DFT results

rVV10 gives S8 Ta2 V1 W1 (P-6m2, No. 187) (remark: doubtful) a density of states within about 0.4 eV of the Fermi level of 0.437 states/eV per atom.
PBEsol+DMFT predicts that a Nb dopant on a Ti site (Nb_Ti) in Hf2 O8 Ti1 Zr1 (P-42m, No. 111) (1 in 4) has a largest lasting moment of a d shell in the paramagnet of 0.910 μB and a largest instantaneous moment of a d shell of 1.512 μB.